Computed values

At the r²SCAN level, AlIn4P2Sb3 (Imm2) (same cell size and shape as In4AlAs2Sb3) shows a nearest-neighbor distance averaged over all atoms of 2.698 Å and a mean distance between the phosphorus site and the 4 closest atoms of 2.615 Å.

At the GGA-PBEsol level, BaLaMn2S5 (P4/mmm) (+1.5% biaxial strain in the (001) plane, other dimensions held) shows a nearest-neighbor distance averaged over all atoms of 2.537 Å, a minimum distance from S to its nearest neighbors of 2.311 Å and a longest S–neighbour distance in the first coordination sphere of 2.395 Å.

According to r²SCAN, As4BeCdGe2 (I-42m) (same cell size and shape as BeZnGe2As4) has a nearest-neighbor distance averaged over all atoms of 2.298 Å and a mean distance between the cadmium site and the 4 closest atoms of 2.539 Å.

According to r²SCAN, intermetallic YLu2Au3 (P4/mmm) (same cell size and shape as YSc2Au3) has a nearest-neighbor distance averaged over all atoms of 2.973 Å and a mean distance between the lutetium site and the 14 closest atoms of 3.173 Å.

According to HSE06+D3, C10H7Bi3 (P-1) (same cell size and shape as C10H7Sb3) has a nearest-neighbor distance averaged over all atoms of 1.368 Å and a d_avg (Bi site to first-shell neighbours) of 1.970 Å.

According to GGA-PBEsol, Zr4WMn5 (P4/mmm) (on the lattice of Ti4WMn5) has a nearest-neighbor distance averaged over all atoms of 2.535 Å and a mean distance between the zirconium site and the 8 closest atoms of 2.567 Å.

At the r²SCAN+D3(BJ) level, Ge2S2SeTe (Pm) (+1.5% biaxial strain in (100), no Poisson relaxation) shows a nearest-neighbor distance averaged over all atoms of 2.465 Å, a minimum distance from Ge to its nearest neighbors of 2.365 Å and a longest Ge–neighbour distance in the first coordination sphere of 2.897 Å.

At the GGA-PBEsol level, intermetallic Co2Pt2PdNi (P4mm) (+1.5% biaxial strain in (001), no Poisson relaxation) shows a nearest-neighbor distance averaged over all atoms of 2.621 Å, a minimum distance from Pd to its nearest neighbors of 2.613 Å and a longest Pd–neighbour distance in the first coordination sphere of 2.698 Å.

According to GGA-PBEsol, intermetallic HfPd6Sn (P4/mmm) (same cell size and shape as HfRh6Sn) has a nearest-neighbor distance averaged over all atoms of 2.745 Å and a mean distance between the palladium site and the 12 closest atoms of 2.759 Å.

According to r²SCAN, intermetallic Pd4NiCuSn2 (Pmmm) (under +4.5% shear between [010] and [001]) has a nearest-neighbor distance averaged over all atoms of 2.682 Å, a minimum distance from Ni to its nearest neighbors of 2.637 Å and a longest Ni–neighbour distance in the first coordination sphere of 2.802 Å.

According to r²SCAN, MoW2Ge (molybdenum tungsten germanide) (Ama2) (same cell size and shape as MoCr2Ge) has a nearest-neighbor distance averaged over all atoms of 2.411 Å and a mean distance between the tungsten site and the 14 closest atoms of 2.728 Å.

According to GGA-PBEsol, MgZnS2 (magnesium zinc sulfide) (P-4m2) (+1.5% biaxial strain in (001), no Poisson relaxation) has a nearest-neighbor distance averaged over all atoms of 2.385 Å, a minimum distance from Zn to its nearest neighbors of 2.363 Å and a longest Zn–neighbour distance in the first coordination sphere of 2.363 Å.

According to r²SCAN, CdHg3Zn4Se8 (cadmium mercury zinc selenide) (P3m1) (same cell size and shape as CdHg3Zn4S8) has a nearest-neighbor distance averaged over all atoms of 2.413 Å and a mean distance between the selenium site and the 4 closest atoms of 2.454 Å.

According to r²SCAN, RuCuF6 (ruthenium copper fluoride) (P-31c) (same cell size and shape as RuAgF6) has a nearest-neighbor distance averaged over all atoms of 1.940 Å and a mean distance between the copper site and the 6 closest atoms of 2.140 Å.

According to r²SCAN, Ti2MnCdC (titanium manganese cadmium carbide) (I4/mmm) (same cell size and shape as Sc2MnCdC) has a nearest-neighbor distance averaged over all atoms of 2.318 Å and a mean distance between the titanium site and the 2 closest atoms of 2.303 Å.

At the r²SCAN level, ScAs (Pm-3m) (on the lattice of ScSb) shows a nearest-neighbor distance averaged over all atoms of 3.140 Å and a mean distance between the arsenic site and the 8 closest atoms of 3.140 Å.